DFT results

| compound | system | method | remark | thermochemical threshold energy at 0 K [eV] |
|---|---|---|---|---|
| dissociative (e,2e) reaction of gas-phase TiOF leading to neutral TiF and the O⁺ ion | - | ωB97M-V//ωB97X-D3(BJ) | not checked against measurements | 20.49 |
| gas-phase dissociative electron attachment e⁻ + AuMe(PF3) → Au(PF3) + CH3⁻ | - | r2SCAN-D4//ωB97X-D3(BJ) | not checked against measurements | 3.29 |
| the gas-phase dissociative electron attachment e⁻ + WF5(NEt2) → WF4(NEt2)⁻ + F | - | ωB97M-V//ωB97X-D3(BJ) | not checked against measurements | 2.85 |
| the gas-phase dissociative ionization e⁻ + TaCl5(SMe2) → TaCl5 + Me2S⁺ + 2 e⁻ | - | ωB97M-V//ωB97X-D3(BJ) | not checked against measurements | 9.52 |
| gas-phase dissociative ionization e⁻ + GaHEt2 → GaEt2⁺ + H + 2 e⁻ | - | CCSD(T)//ωB97X-D3(BJ) | not checked against measurements | 9.25 |
| the gas-phase dissociative electron attachment e⁻ + IrOCl3 → IrCl3⁻ + O | - | B2GP-PLYP-D3(BJ)//ωB97X-D3(BJ) | not checked against measurements; a ground state's spin is unsure | 0.88 |
| reaction CF₂I(g) + e⁻ → CF₂(g) + I⁻(g) | - | CCSD(T)//ωB97X-D3(BJ) | not checked against measurements | -2.27 |
| dipolar dissociation (DD) channel e⁻ + RuClBr₂ → Br⁻ + [RuClBr]⁺ + e⁻ (gas phase) | - | ωB97M-V//ωB97X-D3(BJ) | not checked against measurements | 8.11 |
| gas-phase dissociative ionization e⁻ + AlH2Me → AlHMe + H⁺ + 2 e⁻ | - | PBE0-D3(BJ)//ωB97X-D3(BJ) | not checked against measurements | 17.03 |
| reaction CH₂ClCH₂Cl(g) + e⁻ → CH₂ClCHCl(g) + H⁻(g) | parent molecule: 1,2-dichloroethane | r2SCAN-D4//ωB97X-D3(BJ) | not checked against measurements | 3.18 |
| the gas-phase dissociative electron attachment e⁻ + GeClBr2 → GeBr2 + Cl⁻ | - | r2SCAN-D4//ωB97X-D3(BJ) | not checked against measurements | -1.36 |
| dipolar dissociation (DD) channel e⁻ + CoF₂(OH) → F⁻ + [CoF(OH)]⁺ + e⁻ (gas phase) | - | CCSD(T)//ωB97X-D3(BJ) | not checked against measurements | 10.04 |
| the gas-phase dissociative electron attachment e⁻ + SnCl(NH2)2 → Sn(NH2)2 + Cl⁻ | - | r2SCAN-D4//ωB97X-D3(BJ) | not checked against measurements | -1.28 |
| the gas-phase ion-pair formation e⁻ + nPrSH → CH3CH2CHSH⁺ + H⁻ + e⁻ | parent molecule: 1-propanethiol | B2GP-PLYP-D3(BJ)//ωB97X-D3(BJ) | not checked against measurements | 10.09 |
| gas-phase ion-pair formation e⁻ + GeH3(OSiMe3) → GeH2(OSiMe3)⁺ + H⁻ + e⁻ | - | PBE0-D3(BJ)//ωB97X-D3(BJ) | not checked against measurements | 9.82 |
| dissociative (e,2e) reaction of gas-phase WCl₄Br leading to neutral WCl₄ and the Br⁺ ion | - | PBE0-D3(BJ)//ωB97X-D3(BJ) | not checked against measurements | 13.93 |
| the gas-phase dissociative ionization e⁻ + SiHF2Cl → SiF2Cl + H⁺ + 2 e⁻ | - | PBE0-D3(BJ)//ωB97X-D3(BJ) | not checked against measurements | 17.55 |
| gas-phase dissociative ionization e⁻ + GeMe3(OSiH3) → GeMe2(OSiH3) + CH3⁺ + 2 e⁻ | - | r2SCAN-D4//ωB97X-D3(BJ) | not checked against measurements | 13.31 |
| gas-phase dissociative ionization e⁻ + GeMe3(NC4H8) → GeMe3 + NC4H8⁺ (rearranged) + 2 e⁻ | ligand: pyrrolidino | PBE0-D3(BJ)//ωB97X-D3(BJ) | not checked against measurements | 8.35 |
| dissociative (e,2e) reaction of gas-phase AlH₂I leading to neutral AlH₂ and the I⁺ ion | - | PBE0-D3(BJ)//ωB97X-D3(BJ) | not checked against measurements | 13.92 |
| gas-phase dissociative ionization e⁻ + Cu(acac)(PF3) → Cu(acac) + PF3⁺ + 2 e⁻ | acac: acetylacetonato | PBE0-D3(BJ)//ωB97X-D3(BJ) | not checked against measurements | 12.66 |
| dissociative (e,2e) reaction of gas-phase TiCl₃Br leading to neutral TiCl₃ and the Br⁺ ion | - | B2GP-PLYP-D3(BJ)//ωB97X-D3(BJ) | not checked against measurements | 15.09 |
| gas-phase dissociative ionization e⁻ + SiMe(OH) → Si(OH)⁺ + CH3 + 2 e⁻ | - | ωB97M-V//ωB97X-D3(BJ) | not checked against measurements | 9.65 |
| the gas-phase dissociative electron attachment e⁻ + B(allyl)Cl2 → BCl2 + allyl⁻ | - | CCSD(T)//ωB97X-D3(BJ) | not checked against measurements | 3.35 |
| dissociative (e,2e) reaction of gas-phase C₂F₃I leading to neutral CF₂CI and the F⁺ ion | parent molecule: trifluoroiodoethylene | ωB97M-V//ωB97X-D3(BJ) | - | 22.39 |
| gas-phase dissociative electron attachment e⁻ + ZrF4(SMe2) → ZrF3(SMe2) + F⁻ | - | PBE0-D3(BJ)//ωB97X-D3(BJ) | not checked against measurements | 3.34 |
| gas-phase dissociative ionization e⁻ + InMe2(NC4H8) → InMe2⁺ + NC4H8 + 2 e⁻ | ligand: pyrrolidino | ωB97M-V//ωB97X-D3(BJ) | not checked against measurements | 8.46 |
| gas-phase dissociative ionization e⁻ + ZrCpF3 → ZrF3⁺ + Cp + 2 e⁻ | - | r2SCAN-D4//ωB97X-D3(BJ) | not checked against measurements | 11.87 |
| dissociative (e,2e) reaction of gas-phase IrO₂F leading to neutral IrOF and the O⁺ ion | - | CCSD(T)//ωB97X-D3(BJ) | not checked against measurements; some of this molecule's thresholds have a large triples correction | 17.78 |
| electron-attachment-induced fragmentation of gaseous Ti(SH) into SH⁻ and a neutral titanium atom | - | PBE0-D3(BJ)//ωB97X-D3(BJ) | not checked against measurements; a ground state's spin is unsure | 1.31 |
| the gas-phase ion-pair formation e⁻ + Se(vinyl)Cl → Se(vinyl)⁺ (rearranged) + Cl⁻ + e⁻ | - | CCSD(T)//ωB97X-D3(BJ) | not checked against measurements; a ground state's spin is unsure | 7.44 |
| gas-phase ion-pair formation e⁻ + AlMe2(NEtMe) → AlMe2⁻ + NEtMe⁺ (rearranged) + e⁻ | - | r2SCAN-D4//ωB97X-D3(BJ) | not checked against measurements | 8.39 |